Hf(NEtMe)4 adsorbed on hydroxylated rutile SnO2(110), with 4.7 terminal OH and 4.7 bridging OH per nm² (coverage 0.58 per nm², intact) was studied in RPBE-D3//r2SCAN+rVV10 (remark: not checked against measurements; the gap nearly closes, so it's sensitive to the cell and method; depends on the slab's thickness; at best metastable, as a reacted form is lower in r2SCAN+rVV10), where its adsorption energy (negative if bound) equals -1.39 eV.
Within G0W0@ωB97X-D3(BJ)//ωB97X-D3(BJ), gaseous SOBr2 (name: thionyl bromide) is found to have a binding energy of occupied level 7 (counted from the highest, with levels of like energy grouped) of 15.7 eV, a binding energy of occupied level 8 (counted from the highest, with levels of like energy grouped) of 16.2 eV and a binding energy of occupied level 9 (counted from the highest, with levels of like energy grouped) of 16.3 eV.
Within HSE, interstitial H near the interface of non-crystalline SiO2 on β-Ga2O3(010) (5.3 Å into the β-Ga2O3 from interface 2, bonded to 1 O at charge +1, bonded to 1 O at charge -1) (remark: one site in one model; the H stays a proton, with its electrons on the stack's own atoms) is found to have a net spin moment (charge state -1) of 0.00 μB, a length of the H atom's shortest bond, to O (charge state -1) of 0.965 Å and an intrinsic atomic orbital (IAO) charge of the H atom (charge state -1) of 0.39 e.
the gas-phase ligand exchange ReF6 + BCl3 → ReClF5 + BCl2F was studied in ωB97M-V//ωB97X-D3(BJ) (remark: not checked against measurements; strong spin-orbit coupling is left out), where its reaction enthalpy at 298 K equals -49.5 kJ/mol, its Gibbs energy of reaction at 100 °C and 1 bar equals -55.9 kJ/mol, its Gibbs energy of reaction at 200 °C and 1 bar equals -57.4 kJ/mol, its Gibbs energy of reaction at 300 °C and 1 bar equals -58.8 kJ/mol and its Gibbs energy of reaction at 400 °C and 1 bar equals -60.1 kJ/mol.
the gas-phase abstraction SiH(N(CH3)2)3 + H → Si(N(CH3)2)3 + H2 was studied in ωB97M-V//ωB97X-D3(BJ), where its Gibbs energy of reaction at 300 °C and 1 bar equals -50.2 kJ/mol and its Gibbs energy of reaction at 400 °C and 1 bar equals -53.4 kJ/mol.
Within r²SCAN, the F(O)-Zr(La) associate in hexagonal La2O3 in #164 (in its lowest form at each charge) (remark: not checked against measurements) is found to have a relaxation volume (charge +1, Fermi level at the valence band top) of -2.3 Å³ and a relaxation volume (charge +1, Fermi level at the conduction band bottom) of -2.0 Å³.
The etch step O3(g) → O (on 1 S) + O2 (near the surface, with no covalent bond to it) (O3 breaking its O-O bond) on monolayer WS2 sheet (1.39 nm² cell) was studied in HSE06-D3(BJ)//r2SCAN+rVV10 (remark: not checked against measurements; its electronic state is in doubt), where its adsorption energy before reaction (negative if bound) equals -0.18 eV and its reaction energy (from the separated reactants to the product) equals -2.36 eV.
An O atom (bonded to 1 Ga and 3 Zn; 3.75 Å from the defect) at interstitial H (charge -1; as a hydroxyl; nearest metals Zn at 2.4 Å, Zn at 2.4 Å, Zn at 2.7 Å, Zn at 2.9 Å and Ga at 3.3 Å) in gallium zinc oxide (amorphous, 1 Ga per 2 Zn) was studied in r²SCAN (remark: not checked against measurements; a learned potential made the glass; metals trap two of the electrons, and in HSE06 such forms are almost never as stable as charge +1; includes a lasting rearrangement of the glass; without the cell's charged background, about 0.2 eV higher per unit of positive charge; with the core hole its sign may differ), where its initial-state O 1s binding-energy shift (relative to its element's mean in the defect-free film) equals 0.09 eV and its initial-state O 1s binding-energy shift (relative to the same atom without the defect) equals -0.50 eV.
Within rev-vdW-DF2, CH3CH2CH2 on the Al-terminated (110) surface of D0₂₃ ZrAl3 is found to have a shortest bond from adsorbate C to surface Al of 2.02 Å and a longest C-C bond length within the adsorbate of 1.53 Å.
Within harmonic transition-state theory on rev-vdW-DF2, N2H4* → 2 NH2* on F-precovered Ir(111) (7.8 F/nm²) (1.03 nm² cell) (remark: this method missed its lab check on clean surfaces' barriers; any barrier to entering the layer is left out) is found to have a log10 of the reaction probability per collision from the gas (300 °C, if the layer doesn't block it) of 0.0.
Within optB86b-vdW on r2SCAN geometries, Mo migration by the vacancy mechanism in RuSi in Pm-3m (on Ru's site, paired with a vacancy of Ru, rich limits set by the pure elements or spontaneous vacancies, ignoring other compounds) (remark: the same calculation in r2SCAN missed its lab check; may not be converged with the cell's size; an upper bound; diffusion in real samples may be far faster) is found to have an activation energy of diffusion with equilibrium vacancies (Ru-rich) of 4.78 eV and an activation energy of diffusion with equilibrium vacancies (Si-rich) of 4.18 eV.
Within optB86b-vdW on r2SCAN geometries, the Fe(i) defect in Ti in #194 (remark: not checked against measurements) is found to have a solution energy (against bulk Fe) of 0.98 eV.
Within LC-ωPBE-D3(BJ)/SMD//B3LYP-D4 with no outer waters and a literature proton hydration energy, the aqueous deprotonation reaction [Pb(CH2N5)(H2O)4]⁺ → [Pb(CH2N5)(OH)(H2O)3] + H⁺ (ligand, in any protonation state: 5-aminotetrazolate) (remark: the same calculation in ωB97M-V/SMD missed its lab check; the method's mean absolute error on like measurements is 4.1 log units) is found to have a pKa at 25 °C of 10.7.
Within PBEsol ΔSCF on r2SCAN+rVV10 geometries, a surface Si atom (bonded to H and 2 Si; 0.1 Å above the adsorbate-free surface's top heavy atom) beside adsorbed atomic H on silicon (100) surface in the 2×1 reconstruction with one hydrogen atom bonded to each dimer atom (coverage 0.85 per nm²) (remark: its lab check passed, but had no case like this; a bond of the surface opens; less sure, as electrons probably drifted into a level that the hole pulls down) is found to have a core-level Si 2p3/2 binding energy (from the vacuum level of the adsorbate-free surface, calibrated to one measured line) of 103.98 eV and a core-level Si 2p3/2 binding-energy shift (relative to the substrate's own line) of -0.01 eV.
Within r²SCAN, carbon on the oxygen site with added hydrogen near the interface of a-HfO2 on a-InGa3Zn2O8 (1.9 Å into the amorphous InGa3Zn2O8 from interface 1) (remark: one site in one model; includes a wider rearrangement of the stack; an unsure charge correction; the passivant doesn't stay bonded at the defect; not checked against measurements) is found to have a passivation reaction energy (negative if exothermic) exchanging atoms with H2 molecules (Fermi level at mid-gap of amorphous InGa3Zn2O8) of -1.38 eV.
N on O's site next to Na on Zn's site in wurtzite ZnO in P63mc (charge +2, spin 1, about C1 symmetry, nucleus: N with 1 O at 1.25 Å, 2 Zn at 2.08 to 2.10 Å and 1 Na at 2.77 Å, part of the defect and with the most spin) was studied in r2SCAN on HSE06 geometries (remark: in a test radical the isotropic part was over 25% off the all-electron value), where its isotropic ¹⁴N hyperfine coupling a equals 35.8 MHz and its axial ¹⁴N hyperfine coupling b (A∥ = a + 2b) equals -16.5 MHz.
The etch step (*NH)Si(CH3)3 + HCl(g) → *NH2 + SiCl(CH3)3(g) (HCl breaking the last Si-N back bond) on low-cristobalite SiO2(101) carrying 4.9 single silanol (≡Si–OH) sites per nm² (1.63 nm² cell) was studied in HSE06-D3(BJ)//r2SCAN+rVV10 (remark: not checked against measurements; a proton is already shared or passed in the adsorbed state), where its adsorption energy before reaction (negative if bound) equals -0.94 eV.
F on O's site in amorphous InGaZnO4 (cooled at 270 K/ps) (at an O site originally bonded to Ga at 1.82 Å, In at 2.14 Å, In at 2.32 Å) was studied in r²SCAN (remark: a learned potential made the glass; not checked against measurements; one site in one model), where its Fermi level, counted upwards from the conduction band minimum, at which the ion takes two electrons and parts into a neutral O vacancy and a distant ion (charge +1) equals 0.70 eV.
Within r²SCAN, an O atom (bonded to 3 Ga; 2.66 Å from the defect) at an O vacancy (charge 0; the missing O was bonded to 1 In, 1 Ga and 1 Zn; nearest metals Ga at 1.6 Å, Zn at 1.8 Å, In at 2.5 Å, Zn at 3.2 Å and Ga at 3.3 Å) in amorphous In-Ga-Zn oxide (In:Ga:Zn = 1:2:1) (remark: such values missed their lab check; a learned potential made the glass) is found to have a quadrupole coupling C_Q of ¹⁷O of 4.99 MHz and a field-gradient asymmetry η of 0.61.
The K(V) defect in NV2 in #162 was studied in r²SCAN, where its Bader charge of K equals 0.48 e, its magnetic moment of K equals 0 μB, its relaxation volume equals 10.9 Å³, its shortest K-N distance equals 2.26 Å and its shortest K-V distance equals 2.64 Å.
the aqueous conversion of [Co(H3SiO4)2(H2O)4]⁺ (octahedral, singlet, ligand bound by 2 O, protonated at O ×6) to [Co(H3SiO4)2(H2O)4]⁺ (octahedral, quintet, ligand bound by 2 O, protonated at O ×6) (ligand, in any protonation state: silicate) was studied in ωB97M-V/SMD//B3LYP-D4 with 12 explicit outer waters and a learned potential's vibrations (remark: not checked against measurements; unsure by about 10 kJ/mol), where its standard Gibbs energy change at 25 °C equals 21.0 kJ/mol.
Within HSE, the C(Al)-V(O) associate in alpha-Al2O3 (net spin 0 μB at charge +3 and 1 μB at charge +2, in a metastable form at charge +2) (remark: it has rearranged away from the named sites; one charge is never the lowest (negative U); an unsure charge correction; such values missed their lab check) is found to have a relaxation energy (charge +3, from the geometry of charge +2) of 1.76 eV, a Huang Rhys factor (charge +3, from the geometry of charge +2) of 28, an effective phonon energy (charge +3, along the +3/+2 configuration coordinate) of 57 meV, a relaxation energy (charge +2, from the geometry of charge +3) of 1.70 eV, a Huang Rhys factor (charge +2, from the geometry of charge +3) of 27 and an effective phonon energy (charge +2, along the +3/+2 configuration coordinate) of 57 meV.
Within TASK, a normal Ge–Ge bond carrying 2 additional F atoms close to the interface of Ge(001) with nitrided GeO2 (1.1 Å into the Ge from interface 2) (remark: one site in one model; one charge is only metastable; includes a wider rearrangement of the stack; the same calculation in HSE06 missed its lab check) is found to have a transition level above valence band of Ge (+2/0) of -0.57 eV, a transition level above valence band of Ge (+1/0) of -1.41 eV and a transition level above valence band of Ge (0/-2) of 0.97 eV.
an extra Ni atom in amorphous AlN (charge -1, Fermi level at mid-gap, mean over cells' lowest sites) was studied in DD-PBE0 on r2SCAN geometries (remark: not checked against measurements; a learned potential made the glass; charge or spin leaves the guest in some cells), where its solution energy (against a free Ni atom) equals -1.53 eV.